{"formula": "orthorhombic CaMgPd(101) slab", "sg": "Pnma", "xc": "DFT-r2SCAN", "surface energy [J/m²]": 0.81}